DFT results

Crystal  Space group  System  Theory  Remark  Result
HfGeSi₂O₈  Pmmm, #47  uniaxial strain ∥ [100]: +3.6%, transverse dimensions constant  GGA-PBE  doubtful  elastic strain energy 18.19 meV/atom
Co-Pd-Ni compound Co₅PdNi  Cm, #8  -1% equibiaxial strain in (001)  MACE-MPA-0 (machine-learned potential)  -  elastic strain energy 2.262 meV/atom; average of the two in-plane principal stresses (tension taken as positive) -3.138 GPa
GeSiO₄  P2₁/c, #14  +2.25% strain applied along the [001] axis  PET-MAD-S 1.6+D3(BJ) (machine-learned potential)  -  elastic strain energy 4.659 meV/atom; stress along the uniaxial loading direction (positive for tension) 7.801 GPa
titanium vanadium germanide TiVGe₂  Pmm2, #25  +2.25% shear, axes [001] and [010]  SevenNet-0 (machine-learned potential)  doubtful: it relaxed to a cell whose proportions differ from the given one's by over 8%  elastic strain energy 2.041 meV/atom; shear stress component 1.799 GPa